Calculated properties

metallic silver in Fm3̄m (in shear on (111) along [-1-12], other stresses relaxed) was studied in DFT (r2SCAN), where its lowest phonon frequency at 7% shear strain (small-supercell wavevectors, translational modes excluded, negative if imaginary) equals 1.69 THz and its lowest phonon frequency at 10.5% shear strain (small-supercell wavevectors, translational modes excluded, negative if imaginary) equals 1.36 THz.
Within LAK on r2SCAN geometries, an In atom (bonded to 6 O; 3.27 Å from the defect) at an O vacancy with one H 2.6 Å away (charge -1; as H on metal; the missing O was bonded to 3 In; the metals nearest to the vacant site are In at 1.5 Å, In at 2.0 Å, In at 2.3 Å, Ga at 3.1 Å and Zn at 3.2 Å) in amorphous indium gallium zinc oxide with an atomic ratio of In:Ga:Zn = 2:3:1 (remark: such values missed their lab check, which had only other elements; a learned potential made the glass; metals trap two of the electrons, and in HSE06 such forms are almost never as stable as charge +1; the sign means little, as η is near 1) is found to have a C_Q(¹¹⁵In) of 148 MHz.
Within r2SCAN+rVV10//rev-vdW-DF2, HI* → H* + I* on CH₂CHCH₂-precovered Ir(111) (2.9 CH₂CHCH₂/nm²) (1.03 nm² cell) (remark: the same calculation in rev-vdW-DF2 missed its lab check on clean surfaces' barriers; no saddle, as the path falls straight to the products) is found to have a proposed-path E_max relative to infinitely separated product adsorbates of 1.99 eV.
A surface C atom (bonded to 3 H, and to Si of the adsorbate; 2.0 Å below the adsorbate-free surface's top heavy atom) beside reacted SiF2 (turned into CH3F2Si (with CH3 from the slab, on Si)) on α-cristobalite SiO₂(101) with OSiMe3 and OH coverages of 2.4 and 2.4 nm⁻² (coverage 0.61 per nm²) was studied in PBEsol ΔSCF on r2SCAN+rVV10 geometries (remark: its lab check passed, but had no case like this; one of several forms of this termination; other products may be lower), where its BE(C 1s) relative to E_vac of the surface prior to adsorption (single-line experimental calibration) equals 288.96 eV.
S on Si's site next to Sn on Si's site in diamond cubic Si in Fd-3m (charge +1, spin 1/2, about C3v symmetry, nucleus: Si with 4 Si at 2.35 to 2.36 Å, 3.86 Å from the atom with the most spin, mean of 3 alike) was studied in hybrid DFT (HSE06) (remark: probably depends on the cell's size; the isotropic part lacks core polarization), where its isotropic hyperfine constant a(²⁹Si) equals -6.99 MHz and its anisotropic ²⁹Si hyperfine constant b (A∥ = a + 2b) equals -0.54 MHz.
Within r2SCAN+rVV10, the band of the antisymmetric C-H stretch of CH3 bonded to N (mixed with the C-H stretch of CH3 bonded to N; the 2nd highest in wavenumber of 3 such; 7 modes per cell) at the reacting site after the step Hf(NMe2)4 → Hf(NMe2)3* + NMe2* on uncovered AlN(101̄0) (0.9 nm² cell) (remark: the product may have lower forms) is found to have a minimum harmonic wavenumber among the band's modes of 2964 cm⁻¹, a highest harmonic normal-mode frequency within the band of 3061 cm⁻¹, a harmonic vibrational frequency for an electric field normal to the surface of 3005 cm⁻¹ and an infrared absorption wavenumber (harmonic approx., in-plane field) of 2994 cm⁻¹.
Within transition-state theory with Eckart tunneling on PW6B95-D3(BJ)//ωB97X-D3(BJ) (ωB97X-V for some structures), the protolytic cleavage of a ligand from WF₆ by CH₃C(O)OH yielding W(CH₃C(O)O)F₅ and HF in the gas phase (remark: the same calculation in ωB97M-V missed its lab check on rates) is found to have a log₁₀[k∞(100 °C)/(cm³ molec⁻¹ s⁻¹)] of -21.2, a log₁₀[k∞(200 °C)/(cm³ molec⁻¹ s⁻¹)] of -19.8, a log₁₀[k∞(300 °C)/(cm³ molec⁻¹ s⁻¹)] of -18.8 and a log₁₀[k∞(400 °C)/(cm³ molec⁻¹ s⁻¹)] of -18.1.
layered hexagonal (held flat) AlN with Mg on 4.17% of the cation sites and Ge on 4.17% of the cation sites (stress-free, one quasi-random Al44Mg2Ge2N48 cell) was studied in HSE06 on r2SCAN+rVV10 geometries (remark: this method missed its lab check), where its calculated E_gap (counting any defect levels) equals 4.11 eV.
Within ωB97X-D3(BJ), the gas-phase abstraction Ru(C6H6)(chd) + Br → Ru(cyclo[CH2CHCHCHCHCH])(C6H6) + HBr (chd: 1,3-cyclohexadiene) is found to have an entropy change of the reaction at 298 K and 1 bar of 30.1 J/(mol K) and a ΔZPE_rxn of -20.2 kJ/mol.
Mg at the Σ9 (221)[1-10] symmetric tilt grain boundary in fcc Rh (substituting for Rh, 1.15 solute atoms per nm²) was studied in r2SCAN + Landauer transport (remark: this method missed its lab check on pure metals' clean boundaries; may not be converged), where its segregation-induced change in GB specific resistance equals 0.060 fΩ m², its ASR (area-specific resistance) equals 0.464 fΩ m², its mean electron reflectivity equals 51.1 % and its conductance per area from the Landauer formula equals 1.103 ×10¹⁵ S/m².
A surface N atom (bonded to H and 2 Si; 0.3 Å below the adsorbate-free surface's top heavy atom) beside reacted iPrOH (split into C3H7O (on Si) and H (on N)) on bare (0001)-oriented β-Si₃N₄ surface (coverage 0.67 per nm²) was studied in HSE06 ΔSCF on r2SCAN+rVV10 geometries (remark: its lab check passed, but had no case like this; the surface is metastable, as it has a lower form; other products may be lower), where its BE(N 1s) relative to E_vac of the surface prior to adsorption (single-line experimental calibration) equals 403.41 eV and its XPS chemical shift of N 1s from the substrate component equals 0.75 eV.
the reaction Ni(tmeda)(CH3)Cl* → Ni(tmeda)Cl* + CH3* on Al-terminated Ni2Al3(10-11) (tmeda: tetramethylethylenediamine) was studied in RPBE//rev-vdW-DF2 (remark: a bond is so stretched that an adsorbate may be little more than its pieces), where its Ea from the adsorbed reactant equals 0.26 eV.